| Formula | Space group | Case | Method | Result |
|---|---|---|---|---|
| SnMg₃SrN₄ (010) | Cm | 6.9 Å film | PET-OMAD-S (machine-learned potential) | specific surface energy 1.45 J/m² |
| SnInYBr₆ | P312 | neutral interstitial Sn (Snᵢ), 27-atom cell | r2SCAN meta-GGA | calculated max. energy gap near E_F 1.669 eV; calculated E_gap (HOMO-LUMO) 1.669 eV |